Computed values

Q: What does ωB97M-V//ωB97X-D3(BJ) give for gaseous AlFCl2 (name: dichlorofluoroaluminium)?
A: The IP_vert is 12.26 eV and the adiabatic IP is 11.65 eV.